Calculated properties

## Cs2KRbS6 in #8
PBEsol results
bulk modulus K: 16 GPa

## FeNi2Sb in #225
r2SCAN results
remark: not the ground state
bulk modulus K: 164 GPa

## TaNbNiAl5 in Pmm2
MACE-MPA-0 (machine-learned potential) results
bulk modulus K: 156 GPa

## KAuH3 in #139
vdW-DF2 results
bulk modulus K: 20 GPa

## Ga7AlAs2Sb6 in #6
PET-OMAD-S+D3(BJ) (machine-learned potential) results
bulk modulus K: 57 GPa

## Sc3CoAl3Ge2 in #189
PBEsol results
bulk modulus K: 110 GPa

## LaCdPSe in #166
r2SCAN results
bulk modulus K: 28 GPa

## Na2ThP2 in #164
HSE06 results
bulk modulus K: 51 GPa